| crystal | symmetry | system | method | result |
|---|---|---|---|---|
| BaYPt₄ | F4̄3m | - | hybrid DFT (HSE06) | density of states within about 0.2 eV of the Fermi level 0.488 states/eV per atom |
| BeCd₄S₅ | I4̄ | (001) biaxial strain, ε = +1.5% | DFT (r2SCAN) | hole mass (harmonic mean over directions) 0.433 m_e; energy relative to the unstrained cell 1.806 meV/atom; mean in-plane stress, positive in tension 0.933 GPa |